DFT results

We ran r2SCAN on the (201̄) surface of Co1 Ni4 Sc2 Sn5 Zr3 (C2, No. 5) and found that its surface energy σ is 1.70 J m⁻². We ran r²SCAN+rVV10 on the (0001) surface of Nb1 S2 Sn1 (R3̄m, No. 166) and found that its surface energy σ is 0.51 J m⁻². When the (100) surface of Ba4P2S (I-42d) is calculated with r2SCAN, the surface energy σ is 0.54 J m⁻². When the (103) surface of Li4 O1 Sr1 (Pmmm, No. 47) is calculated with r2SCAN, the surface energy σ is 0.41 J m⁻². When the (101̄3) surface of Ca1 N1 Sr1 (P3m1, No. 156) is calculated with r²SCAN+rVV10, the surface energy σ is 0.65 J m⁻². We ran r2SCAN on the (011̄2) surface of B2 C1 N3 Nd1 Th1 (R32, No. 155) and found that its surface energy σ is 1.41 J m⁻². When the (112̄) surface of double perovskite Ca₂AlTaO₆ is calculated with r2SCAN, the surface energy σ is 1.60 J m⁻². We ran r2SCAN on the (101̄1) surface of H3 Li1 N1 O3 P1 (R3, No. 146) and found that its surface energy σ is 0.37 J m⁻².